monoclinic K2LaPuO4 (P2/m) by r²SCAN+U => net magnetic moment μ 0.00 Bohr magnetons per atom
trigonal PbNpIrO6 (P-31c) by r2SCAN => splitting between the top valence band and the next same-spin band 0.00 eV
tetragonal OsC4O4Cl2 (P4_2/mnm) by r²SCAN + SOC => energy separation of the spin-split valence bands 0.00 meV, VB spin-splitting coefficient α 0.00 eV Å, conduction-band spin splitting 0.00 meV, linear spin-splitting coefficient of the conduction band 0.00 eV Å
monoclinic TiV (Pm) by r2SCAN => C11 179 GPa, C12 76.3 GPa, C13 86.2 GPa, C22 178 GPa, C23 74.0 GPa, C33 165 GPa
orthorhombic Ti2TaSn (Cmcm) by r2SCAN => Ta quadrupolar coupling constant CQ (absolute value) 995 MHz, frequency of the uppermost Ta NQR line 213 MHz, electric field gradient Vzz at Sn -1.54 ×10²¹ V/m², asymmetry parameter of the electric field gradient at Sn 0.72
LaFe2GeSi (I4mm) by r2SCAN => slope of ln(magnetic moment) vs. ln(volume) 0.69, bulk modulus B 103 GPa
KTlTeSe4 (Cm) by HSE06 => calculated band gap 1.23 eV
tetragonal Ta2Cu (I4/mcm) by r2SCAN => Fermi-level DOS including spin-orbit effects 0.62 per eV per atom, E_coh (SOC) 6.28 eV atom⁻¹
tetragonal K3MgBr5 (I4/mcm) by r²SCAN+rVV10 => average volume of potassium atoms by Bader partitioning 22.0 Å3, average volume of magnesium atoms by Bader partitioning 6.2 Å3, average volume of bromine atoms by Bader partitioning 42.7 Å3
trigonal SrGe2 (P-3m1) by r2SCAN => resistivity–mean free path product along the worst axis 243 ×10⁻¹⁶ Ω m²
tetragonal Fe4CoGa (P4/mmm) by r2SCAN => formation enthalpy -0.08 eV atom⁻¹
tetragonal LiCuIn2Te4 (I-4) by r²SCAN+rVV10 => electron effective mass for density of states calculations 0.13 m₀, electron effective density of states (Nc) at room temperature 1.2e+18 per cm³, energy difference between the first and second conduction bands 0.77 eV, hole effective mass mh* 0.64 m₀, DOS effective mass m*_DOS (holes) 1.9 m₀, VB effective density of states at room temperature 6.7e+19 per cm³
monoclinic NH4HS2O7 (P2_1/c) by r²SCAN+rVV10 => E above hull 4 meV/atom, cohesive energy of the solid 3.94 eV atom⁻¹, ρ 2.10 g/cm^3
monoclinic Sr3CuNb2O9 (C2/m) by r²SCAN+U => volume per atom 12.9 Å³/atom
monoclinic Y4MgSe7 (Cm) by r²SCAN+rVV10 => electric field gradient Vzz at Mg -0.51 ×10²¹ V/m², asymmetry parameter of the electric field gradient at Mg 0.25, Mg quadrupolar coupling constant CQ (absolute value) 2.47 MHz, frequency of the uppermost Mg NQR line 0.733 MHz
AgW(PO4)2 (C2/m) by r²SCAN+U => C44 14.6 GPa, C55 46.2 GPa, C66 33.6 GPa, C15 39.0 GPa, C25 26.6 GPa, C35 32.6 GPa